{"formula": "half-Heusler IrTaGe", "xc": "PBEsol", "static dielectric constant ε_0": 25.6}
{"formula": "pyrite-type SiN₂", "case": "uniaxially strained by +2% along [111]", "xc": "PBEsol", "static dielectric constant ε_0": 11.4}
{"formula": "CsRbOsO2F4", "sg": "Cm", "case": "-1.5% biaxial strain in the (001) plane", "xc": "r2SCAN", "static dielectric constant ε_0": 7.6}
{"formula": "Ca3SiO5", "sg": "P-43m", "case": "on the lattice of Ca3GeO5", "xc": "PBEsol", "static dielectric constant ε_0": 14.5}
{"formula": "Al8P3As4Sb", "sg": "Pm", "xc": "PBEsol", "remark": "doubtful", "static dielectric constant ε_0": 11.5}
{"formula": "BaB₂GeO₆", "sg": "R-3, rhombohedral", "case": "uniaxially strained by +0.75% along [0001]", "xc": "r2SCAN", "static dielectric constant ε_0": 9.7}
{"formula": "RbHS", "sg": "Cmcm, orthorhombic", "case": "+2% equibiaxial strain in (001)", "xc": "PBEsol", "static dielectric constant ε_0": 6.7}
{"formula": "Zn₃MgTe₃Se", "sg": "Amm2, orthorhombic", "xc": "PBEsol", "remark": "doubtful", "static dielectric constant ε_0": 11.1}
{"formula": "In₃Sc₄N₇", "sg": "R3m, rhombohedral", "case": "uniaxially strained by -1.5% along [0001]", "xc": "r2SCAN", "static dielectric constant ε_0": 38.9}
{"formula": "Nb₂Li₂Se₃Te", "sg": "P3m1, trigonal", "xc": "PBEsol", "remark": "doubtful", "static dielectric constant ε_0": 17.3}
{"formula": "K₄SiCN₄", "sg": "C2/m, monoclinic", "xc": "r2SCAN", "static dielectric constant ε_0": 7.3}
{"formula": "MgAu2Se4", "sg": "I41/a", "xc": "PBEsol", "remark": "doubtful", "static dielectric constant ε_0": 30.4}
{"formula": "AlGa3O4", "sg": "C2", "xc": "r2SCAN+D3(BJ)-ATM", "static dielectric constant ε_0": 15.0}
{"formula": "wurtzite GaP", "sg": "P6₃mc, hexagonal", "case": "under 1.5 GPa", "xc": "PBEsol+D4", "static dielectric constant ε_0": 11.9, "measured": "GaP (zinc blende, F-43m) at ambient pressure: static permittivity 11.11 (300 K)"}
{"formula": "GaIn₂AlS₂Se₄", "sg": "P1, triclinic", "xc": "r2SCAN", "static dielectric constant ε_0": 10.1}
{"formula": "YTlSe2", "sg": "P63/mmc", "case": "-2% biaxial strain in the (0001) plane", "xc": "r2SCAN", "static dielectric constant ε_0": 21.5}